According to DFT (LDA), Hg₂NCl [P6₃/mmc] has a theoretical E_gap of 1.21 eV.

According to MACE-MPA-0 (machine-learned potential), a neutral In-on-Ir antisite in IrCuIn4 [Fmmm] (24-atom cell, from the pure elements) has a formation energy E_f of 1.52 eV.

According to DFT-r2SCAN, the (100) face of calcium gold silicide CaAu₂Si₂ [I4/mmm] (slab thickness = 12.9 Å) has a DOS within ~0.2 eV of EF of 0.370 states/eV per atom.

At the DFT-PBEsol level, VO₂(R) shows a DOS within ~0.4 eV of EF of 0.545 states/eV per atom, an electron spin polarization in an energy window around EF of 68.52 % and a largest on-site spin moment of 0.860 μB.

At the DFT-r2SCAN level, a Sn-for-Bi substitution (Sn_Bi) in palladium gold bismuth antimonide Pd₃AuBi₂Sb₆ [R3̄] (1-in-8 replacement) shows a lattice parameter a of 9.457 Å, a lattice parameter c of 11.28 Å, a mean distance between the dopant and its 4 nearest neighbours of 2.769 Å and a relative change in mean atomic volume of -0.406 %.

At the DD-RSH-CAM level, PdRb₂Cl₃I [Amm2] shows a theoretical E_gap of 4.33 eV.

At the r2SCAN+rVV10 level, a Fe-for-vanadium substitution (Fe_V) in V-Rh compound VRh₃ [Pm3̄m] (12.5% Fe substitution) shows a DOS within ~0.4 eV of EF of 0.704 states/eV per atom, an electron spin polarization in an energy window around EF of 4.38 %, a cell spin magnetic moment of 4.83 μB and a largest on-site spin moment of 3.452 μB.

According to DFT-r2SCAN, the (110) surface of In2AsSb [I-42d] (6.7 Å film) has a specific surface energy of 0.53 J m⁻².